DFT results

alpha-quartz GeO2 in #152, Hf(i) diffusion, path: the lowest for long-range travel along one line, charge +4 by GGA-PBEsol (remark: a rival form or path lies close; not checked against measurements) → migration volume (positive if pressure raises the barrier) 4.9 Å^3, biaxial strain sensitivity of the activation energy for migration, (001) plane, tension positive -52 meV/%, lowest (signed) strain coefficient of the migration energy among orientations, under uniaxial tension along [100] -65 meV/%, (∂E_m/∂ε)_max over orientations, uniaxial stress along [100], tension positive 22 meV/%
bixbyite Y2O3, V(O)-mediated F(O) diffusion, path: the lowest for long-range travel, charge +3 by r²SCAN (remark: the pair may not be bound; a rival form or path lies close; not checked against measurements) → migration volume (positive if pressure raises the barrier) 3.0 Å^3, lowest slope of migration energy vs. tensile biaxial strain in the (001) plane among hop orientations -122 meV/%, dE_m/dε for in-plane biaxial strain, (001) plane (ε > 0 in tension, max. over orientations) 47 meV/%, lowest (signed) strain coefficient of the migration energy among orientations, under uniaxial tension along [110] -60 meV/%, (∂E_m/∂ε)_max over orientations, uniaxial stress along [110], tension positive 22 meV/%
zinc-blende GaP in F-43m, As migration by the vacancy mechanism, path: the lowest for long-range travel, on P's site, paired with a vacancy of P, charge -1 by r²SCAN (remark: a rival form or path lies close; not checked against measurements) → migration volume (positive if pressure raises the barrier) 7.9 Å^3, lowest slope of migration energy vs. tensile biaxial strain in the (001) plane among hop orientations -153 meV/%, dE_m/dε for in-plane biaxial strain, (001) plane (ε > 0 in tension, max. over orientations) 117 meV/%, lowest (signed) strain coefficient of the migration energy among orientations, under uniaxial tension along [110] -119 meV/%, (∂E_m/∂ε)_max over orientations, uniaxial stress along [110], tension positive 113 meV/%
rhombohedral LaAlO3 in R-3c, V migration by the interstitial mechanism, path: the lowest for long-range travel along one line, charge +2 by HSE (remark: rough, as the host's stress is far from linear; a rival form or path lies close; not checked against measurements) → migration volume (positive if pressure raises the barrier) 1.8 Å^3
bromellite (BeO), Hf(i) diffusion, path: the lowest for long-range travel within one plane, charge +4 by r²SCAN (remark: a rival form or path lies close; not checked against measurements) → migration volume (positive if pressure raises the barrier) 1.4 Å^3, biaxial strain sensitivity of the activation energy for migration, (001) plane, tension positive 198 meV/%, lowest (signed) strain coefficient of the migration energy among orientations, under uniaxial tension along [100] -14 meV/%, (∂E_m/∂ε)_max over orientations, uniaxial stress along [100], tension positive 141 meV/%
zinc-blende GaAs in F-43m, Hf migration by the vacancy mechanism, path: the lowest for long-range travel, on Ga's site, paired with a vacancy of Ga, charge -2 by GGA-PBEsol (remark: a rival form or path lies close; the same calculation in r2SCAN missed its lab check) → migration volume (positive if pressure raises the barrier) 1.9 Å^3, lowest slope of migration energy vs. tensile biaxial strain in the (001) plane among hop orientations -44 meV/%, dE_m/dε for in-plane biaxial strain, (001) plane (ε > 0 in tension, max. over orientations) 29 meV/%, lowest (signed) strain coefficient of the migration energy among orientations, under uniaxial tension along [110] -31 meV/%, (∂E_m/∂ε)_max over orientations, uniaxial stress along [110], tension positive 39 meV/%